DFT results

| Formula | System | Method | Remark | Result |
|---|---|---|---|---|
| TiN (100), bare | reaction Cu(dmap)2 → C10H23CuN2O2* + H* (by C-H scission, with the H going to the surface's N; Cu(dmap)2 = bis(1-dimethylamino-2-propoxo)copper), simulation cell cross-section 1.78 nm² | r²SCAN+rVV10 | not checked against measurements | E(adsorbed products) − E(separated reactants) -3.10 eV |
| non-crystalline RuO2 skin on Ru(0001) carrying 3.8 OH groups per nm² (native oxide of ruthenium, modelled) | H2 adsorbed on a full inhibitor layer of butanethiol (bound by BuSH + OH* → C4H9S* + H2O; 3.8 per nm²), cell footprint 1.57 nm², gas pressure set to 10 Pa | transition-state theory on optB88-vdW//r²SCAN+rVV10 | r2SCAN+rVV10 missed its lab check on layers' densities and losses; a structure isn't fully relaxed; its electronic state is in doubt; one patch of a glass that a learned potential made | common logarithm of the fraction of sites occupied by the intact molecule at equilibrium at 250 °C, disregarding reactions -9.5 |
| amorphous HfO2 with 6.7×10¹⁴ OH/cm² | reaction O-H* + HfCp(OMe)3 → O-Hf(C5H5)(OMe)2* + MeOH (HfCp(OMe)3 = (cyclopentadienyl)trimethoxohafnium) at a full inhibitor layer of aniline (bound by aniline + OH* → C6H6N* + H2O; 4.2 per nm²), cell footprint 1.19 nm², gas pressure set to 10 Pa | transition-state theory on r²SCAN+rVV10 | not checked against measurements; a surface atom is drawn up, over an unknown barrier; an unconfirmed saddle; one patch of a glass that a learned potential made; with estimated vibrations | log10(r_net / s⁻¹) per site at 150 °C, competing reactions neglected -26.0; log10(r_net / s⁻¹) per site at 250 °C, competing reactions neglected -22.4; log10(r_net / s⁻¹) per site at 350 °C, competing reactions neglected -19.9 |
| bare Ru(0001) | reaction Ru(tmm)(CO)3 → C7H5O3Ru* + H* (by C-H scission; Ru(tmm)(CO)3 = tricarbonyl(trimethylenemethane)ruthenium) at a full inhibitor layer of 1-hexene (bound by BuCHCH2 → C6H11* + ½ H2; 4.4 per nm²), 1.57 nm² cell | rev-vdW-DF2//r²SCAN+rVV10 | not checked against measurements; the inhibitors move aside, over an unknown barrier | E(adsorbed products) − E(separated reactants) 1.25 eV |
| bare W(110) surface | tetrakis(dimethylamido)hafnium adsorbed on a full inhibitor layer of (dimethylamino)dimethyl(3,3,3-trifluoropropyl)silane (bound by SiMe2(C2H4CF3)(NMe2) → SiC6H13NF3* + CH3*; 1.3 per nm²), less one molecule per cell,, simulation cell cross-section 1.48 nm² | transition-state theory on rev-vdW-DF2//r²SCAN+rVV10 | not checked against measurements; with estimated vibrations | kB T² d ln k_des/dT for molecular desorption at 250 °C 2.50 eV; log10(k_des/s⁻¹) for molecular desorption at 150 °C -6.1; log10(k_des/s⁻¹) for molecular desorption at 250 °C -0.4; log10(k_des/s⁻¹) for molecular desorption at 350 °C 3.5 |
| OH/H-terminated Si0.5Ge0.5(100) (Si-OH and Ge-H on every dimer, alternating from side to side along the row) | MoCl5 adsorbed, simulation cell cross-section 1.22 nm² | r²SCAN+rVV10 | one random arrangement of the alloy | adsorption-induced change in cell dipole moment, positive with the positive end outward -1.18 e Å; zero-point energy (ZPE) contribution to the adsorption energy 0.02 eV; harmonic ΔS of adsorption at 250 °C and 1 bar -180 J/(mol K) |
| a-MoO3 surface (4.1 OH nm⁻²) representing the native oxide of molybdenum | reaction O-H* + HfCl4 → O-HfCl3* + HCl at a full inhibitor layer of ethanol (bound by EtOH + OH* → C2H5O* + H2O; 3.4 per nm²), less one molecule per cell,, cell footprint 1.46 nm², gas pressure set to 10 Pa | transition-state theory on optB88-vdW//r²SCAN+rVV10 | not checked against measurements; from a constrained structure, not a true saddle; one patch of a glass that a learned potential made; the products lie above the transition state; with estimated vibrations | log10(k/s⁻¹) from the adsorbed state at 250 °C 5.0 |
| (101) face of α-cristobalite (SiO2) bearing 4.9 silicon–hydrogen bonds per square nanometer | reaction Si-H* + HfCp(NMe2)3 → Si-NMe2* + HfH(C5H5)(NMe2)2 (HfCp(NMe2)3 = (cyclopentadienyl)tris(dimethylamido)hafnium), simulation cell cross-section 1.63 nm² | optB88-vdW//r²SCAN+rVV10 | not checked against measurements | E(adsorbed products) − E(separated reactants) -0.11 eV; ΔEr for non-interacting reactants going to non-interacting products 0.14 eV; ΔE_des (gaseous product) 0.25 eV |
| bare Mo(110) surface | reaction Si(OH)(OtBu)3 → Si(OtBu)3* + OH* (Si(OH)(OtBu)3 = tris(tert-butoxy)(hydroxy)silane) at a full inhibitor layer of aniline (bound by aniline → C6H6N* + ½ H2; 2.6 per nm²), less one molecule per cell,, simulation cell cross-section 1.54 nm² | optB88-vdW//r²SCAN+rVV10 | not checked against measurements | E(adsorbed products) − E(separated reactants) -1.03 eV |
| bare Cu(111) surface | reaction MoO2(acac)2 → MoO(acac)2* + O* (MoO2(acac)2 = bis(acetylacetonato)dioxomolybdenum), simulation cell cross-section 1.48 nm² | RPBE//r²SCAN+rVV10 | r2SCAN+rVV10 missed its lab check on barriers; the path was followed in a higher electronic state | ΔE‡ (from the adsorbed state) 2.05 eV; transition-state energy relative to the separated reactants 2.88 eV |
| amorphous TiO2 carrying chemisorbed O-Ru(EtCp)* (from Ru(EtCp)(NC4H4) + O-H*, pyrrole eliminated), 4.1 OH per nm² | reaction Ru(EtCp)* + H2 → RuH(EtCp)* + H* (with that H on an atom that held the fragment), cell footprint 1.46 nm², gas pressure set to 10 Pa | transition-state theory on rev-vdW-DF2//r²SCAN+rVV10 | not checked against measurements; one patch of a glass that a learned potential made; the path runs on past a lower product; the product can fall back, so it assumes a further step that takes 1 s; with estimated vibrations | log10(r_net / s⁻¹) per site at 150 °C, competing reactions neglected -20.7; log10(r_net / s⁻¹) per site at 250 °C, competing reactions neglected -18.7; log10(r_net / s⁻¹) per site at 350 °C, competing reactions neglected -17.3; log10(r_net / s⁻¹) per site at 450 °C, competing reactions neglected -16.3 |
| amorphous Si3N4 with surface densities of 4.3 NH2 and 4.3 NH per nm² | reaction N-H* + Cu(dmap)2 → N-Cu(dmap)* + Hdmap (Cu(dmap)2 = bis(1-dimethylamino-2-propoxo)copper), cell footprint 2.33 nm², gas pressure set to 10 Pa | transition-state theory on rev-vdW-DF2//r²SCAN+rVV10 | this method missed its lab check on sticking probabilities; its edge-sharing tetrahedra may be unusually reactive; one patch of a glass that a learned potential made; the slab has a lower form | log10(r_net / s⁻¹) per site at 150 °C, competing reactions neglected 1.0; log10(r_net / s⁻¹) per site at 250 °C, competing reactions neglected 0.6; log10(r_net / s⁻¹) per site at 350 °C, competing reactions neglected 0.1; log10(r_net / s⁻¹) per site at 450 °C, competing reactions neglected -0.3 |
| amorphous InGaZnO4 with 6.9×10¹⁴ OH/cm² | reaction O-H* + Hf(NEtMe)4 → O-Hf(NEtMe)3* + HNEtMe (Hf(NEtMe)4 = tetrakis(ethylmethylamido)hafnium), cell footprint 2.33 nm², gas pressure set to 10 Pa | transition-state theory on optB88-vdW//r²SCAN+rVV10 | r2SCAN+rVV10 missed its lab check on sticking probabilities; one patch of a glass that a learned potential made; other bonds change too; the slab has a lower form | log10 kr (reverse reaction, kr in s⁻¹) at 250 °C 7.4; log10 of the reaction probability per surface collision at 250 °C 0.0 |
| (2×1)-reconstructed Si(100) with each dimer capped by one NH2 and one H (NH2 groups all on the same side of the row) | reaction N-H* + Ru(dmbd)(CO)3 → N-Ru(CO)3(dmbd·H)* (Ru(dmbd)(CO)3 = tricarbonyl(2,3-dimethylbutadiene)ruthenium), cell footprint 1.18 nm², gas pressure set to 10 Pa | transition-state theory on optB88-vdW//r²SCAN+rVV10 | r2SCAN+rVV10 missed its lab check on sticking probabilities; a lower path may exist; with estimated vibrations | log10(k/s⁻¹) from the adsorbed state at 250 °C -2.8 |
| amorphous Al2O3 with 7.2 OH per nm² | Mo(CO)6 adsorbed on a full inhibitor layer of trimethoxy(phenyl)silane (bound by SiPh(OMe)3 + H* → SiC8H11O2* + CH4O; 1.8 per nm²), 1.11 nm² cell | r²SCAN+rVV10 | one patch of a glass that a learned potential made; the slab has a lower form | d_min(C_molecule–H_inhibitor) 2.63 angstrom; height of the precursor's Mo relative to the undisturbed layer's topmost non-H atom 1.2 angstrom; adsorbate net charge from Bader analysis -0.03 e |
| bare Co(0001) surface | reaction C4H7O* + H2O → butanal + OH* at a full inhibitor layer of butanal (bound by butanal → C4H7O* + ½ H2; 6.1 per nm²), simulation cell cross-section 1.47 nm² | r²SCAN+rVV10 | this method missed its lab check on layers' densities and losses; other bonds change too | ΔEr for non-interacting reactants going to non-interacting products 0.33 eV; ΔE_des (gaseous product) 0.24 eV |
| wurtzite CoO(0001) with 5.7 bridging OH per nm² (a model of cobalt's native oxide) | inhibitor layer of bis(dimethylamino)dimethylsilane (bound by SiMe2(NMe2)2 + H* → SiC4H12N* + C2H7N), 1.40 nm² cell | optB88-vdW//r²SCAN+rVV10 | r2SCAN+rVV10 missed its lab check on layers' densities and losses; this form may be reached only by further steps; this method nearly closes the oxide's gap | stepwise reaction energy per added molecule for a coverage increase from 0 to 0.7 molecules/nm² -1.20 eV |
| amorphous Ta2O5 with 4.7 OH per nm², carrying the product of Ru(PhEt)(Et-chd) → RuC8H12* + C8H10* (and then C8H10 leaves to the gas) | reaction Ru(Et-chd)* + H2 → RuH(Et-chd·H)*, 1.27 nm² cell | optB88-vdW//r²SCAN+rVV10 | not checked against measurements; a barrierless path may exist; a lower path may exist; one patch of a glass that a learned potential made; the precursor's own reaction is doubtful; the slab has a lower form | transition-state energy relative to the separated reactants 0.64 eV; maximum activation energy from any minimum along the reaction path 0.94 eV |
| NiAl (110), bare | reaction Ru(tmm)(CO)3 → Ru(tmm)(CO)2* + CO* (Ru(tmm)(CO)3 = tricarbonyl(trimethylenemethane)ruthenium), simulation cell cross-section 0.92 nm² | rev-vdW-DF2//r²SCAN+rVV10 | r2SCAN+rVV10 missed its lab check on barriers; a higher saddle may lie on the way; a lower path may exist; the adsorbed molecule has a nearly broken bond | ΔE‡ (from the adsorbed state) 0.79 eV |
| amorphous Si2N2O slab bearing NH2 (1.7 nm⁻²), OH (3.4 nm⁻²) and NH (3.4 nm⁻²) | reaction N-H* + Ru(EtCp)2 → N-Ru(EtCp)* + EtCpH (Ru(EtCp)2 = bis(ethylcyclopentadienyl)ruthenium) at a full inhibitor layer of (dimethylamino)trimethylsilane (bound by SiMe3(NMe2) + H* → SiC3H9* + C2H7N; 2.5 per nm²), less one molecule per cell,, cell footprint 1.18 nm², gas pressure set to 10 Pa | transition-state theory on rev-vdW-DF2//r²SCAN+rVV10 | not checked against measurements; its edge-sharing tetrahedra may be unusually reactive; one patch of a glass that a learned potential made; the slab has a lower form; with estimated vibrations | log10(r_net / s⁻¹) per site at 150 °C, competing reactions neglected -26.4; log10(r_net / s⁻¹) per site at 250 °C, competing reactions neglected -21.7; log10(r_net / s⁻¹) per site at 350 °C, competing reactions neglected -18.4 |
| clean Mo(110) vs. amorphous HfO2 with 6.7 OH/nm² | initial uptake of (cyclopentadienyl)indium with no inhibitor, precursor supplied at 10 Pa | transition-state theory on r²SCAN+rVV10 (no better than guessing on published processes) | this method missed its lab check on sticking probabilities; first steps on ideal surfaces, not a film's selectivity; one patch of a glass that a learned potential made; this approach missed its lab check on selectivity; uptake on Mo(110) may be too high | log10[uptake rate on Mo(110) / uptake rate on HfO2] at 150 °C 2.4; log10[uptake rate on Mo(110) / uptake rate on HfO2] at 250 °C 2.7; log10[uptake rate on Mo(110) / uptake rate on HfO2] at 350 °C 2.9 |
| bare Rh(111) surface | reaction Ru(EtCp)2 → C14H17Ru* + H* (by C-H scission; Ru(EtCp)2 = bis(ethylcyclopentadienyl)ruthenium) at a full inhibitor layer of (dimethylamino)trimethylsilane (bound by SiMe3(NMe2) → SiC5H14N* + ½ H2; 2.0 per nm²), simulation cell cross-section 0.99 nm² | r²SCAN+rVV10 | not checked against measurements; crowded by its periodic images; r2SCAN+rVV10's magnetism here may be an artefact | ΔE‡ (from the adsorbed state) 1.06 eV |
| bare Pt(111) surface | reaction Hf(NMe2)4 → C8H23HfN4* + H* (by C-H scission; Hf(NMe2)4 = tetrakis(dimethylamido)hafnium) at a full inhibitor layer of butanal (bound by butanal → C4H7O* + ½ H2; 5.4 per nm²), less one molecule per cell,, simulation cell cross-section 1.67 nm² | rev-vdW-DF2//r²SCAN+rVV10 | not checked against measurements; a product has no bond to the surface, and might desorb; the reference layer relaxed to a lower form | E(adsorbed products) − E(separated reactants) -0.05 eV |
| bare Ru(0001) versus hydroxylated rutile SnO2(110), with 4.7 terminal OH and 4.7 bridging OH per nm² | initial uptake of tricarbonyl(2,3-dimethylbutadiene)ruthenium with no inhibitor, precursor supplied at 10 Pa | transition-state theory on rev-vdW-DF2//r²SCAN+rVV10 (no better than guessing on published processes) | this method missed its lab check on sticking probabilities; first steps on ideal surfaces, not a film's selectivity; this approach missed its lab check on selectivity; uptake on Ru(0001) may be too high | log10[uptake rate on Ru(0001) / uptake rate on SnO2] at 150 °C 15.0; log10[uptake rate on Ru(0001) / uptake rate on SnO2] at 250 °C 12.9; log10[uptake rate on Ru(0001) / uptake rate on SnO2] at 350 °C 11.5 |